Task: estimate the kinetic Monte Carlo on the mean of r2SCAN and BEEF-vdW result for O/W(110) after exposure to 4 L of O2 at 200 K.
Answer: coverage of adsorbed oxygen 0.63 ML

Q: What does kinetic Monte Carlo on r2SCAN (VASP, hop ceiling: 10) give for O/Rh(111) after exposure to 1000 L of O2 at 250 K?
A: The coverage of adsorbed oxygen is 0.49 ML.